First-principles data

PBEsol on r2SCAN geometries run on niobium trialuminide (NbAl3) (I4/mmm), Os-on-Nb substitution (remark: not checked against measurements) finished: defect formation energy of dissolved Os, chemical potentials fixed by bulk Os and bulk Nb = 1.40 eV
r²SCAN run on amorphous In-Ga-Zn oxide (In:Ga:Zn = 2:1:1), In atom (neighbours O at 2.06, 2.15, 2.21 and 2.27 Å; H at 2.25 Å; nearest metal In at 3.03 Å; 2.02 Å from the defect) with the most spin in its sphere at an O vacancy holding one H (charge 0; as H on metal; the missing O was bonded to 3 In and 1 Zn; nearest metals In at 2.0 Å, In at 2.1 Å, In at 2.4 Å, Zn at 2.5 Å and Zn at 3.5 Å) (remark: a learned potential made the glass; it may ionize in a larger cell; this form is never the stable one in HSE06) finished: s-orbital spin population in the atom's PAW sphere = 0.071 electrons, on-site p spin magnetisation within the PAW radius = 0.051 electrons, d-orbital spin population in the atom's PAW sphere = 0.008 electrons
r2SCAN on r2SCAN+rVV10 geometries run on silanol-terminated α-quartz SiO2(0001) slab (geminal SiOH: 9.7 nm⁻²), reacted HNEt2 (turned into C4H12N (with H from the slab, with no bond to the surface)), coverage = 0.70/nm2 (remark: other products may be lower) finished: change in vacuum level on adsorption (after minus before) = -1.06 eV
LAK on r2SCAN geometries run on amorphous ternary oxide containing indium and zinc in a mole ratio of 2 to 1, In atom (bonded to 5 O; to 4 O without the defect; 2.59 Å from the defect) at an O vacancy holding two H (charge +2; as one H on metal and a hydroxyl; the missing O was bonded to 2 In and 2 Zn; nearest metals Zn at 2.2 Å, In at 2.2 Å, Zn at 2.3 Å, In at 2.6 Å and In at 2.9 Å) (remark: such values missed their lab check, which had only other elements; a learned potential made the glass; includes a lasting rearrangement of the glass) finished: C_Q (e²qQ/h) of ¹¹⁵In = -281 MHz
optB86b-vdW on r2SCAN geometries run on W (Pm-3n), dissolved Li (remark: the same calculation in r2SCAN missed its lab check) finished: equilibrium activation enthalpy of interstitial diffusion, with its most stable site as the zero of energy = 3.50 eV
HSE run on interstitial H defect in the near-interface region of a HfO2/SiO2/Si0.75Ge0.25(001) stack with the Si0.75Ge0.25 strained to match Si, d = 1.3 Å from interface 1 (upper Si0.75Ge0.25(001)/a-SiO2 interface) into amorphous SiO2, q = +1: 1 Si neighbours, q = -1: 1 Si neighbours (remark: one site in one model; its rebonding leaves an atom further out short of a bond) finished: net spin moment, q = 0 = 1 μB, closest-neighbor bond length of the H atom, to Si, charge state 0 = 1.477 Å, IAO partial charge on H (charge state 0) = -0.16 e, maximum Hirshfeld spin moment on a single atom (Si), charge state 0 = 0.48 μB
r²SCAN run on BeSe (F-43m), in tension along [100], other stresses relaxed finished: energy relative to the unstrained structure at 1% tensile strain = 0.6 meV/atom, energy relative to the unstrained structure at 2.5% tensile strain = 3.6 meV/atom, energy relative to the unstrained structure at 5% tensile strain = 14.3 meV/atom, energy relative to the unstrained structure at 7.5% tensile strain = 32.3 meV/atom, energy relative to the unstrained structure at 10% tensile strain = 57.4 meV/atom, energy relative to the unstrained structure at 12.5% tensile strain = 89.5 meV/atom
r2SCAN on r2SCAN+rVV10 geometries run on free-standing HfO2 slab (parent phase: polar orthorhombic Pca21, orientation: (011), cation layers: 8), polar along c, each face carrying 3 HF per 37 Å² surface cell (remark: not checked against measurements; includes the effect of the field from its faces' net charge; the bare film is only metastable) finished: binding energy per adsorbed HF relative to the pristine film (negative for favorable binding) = -2.057 eV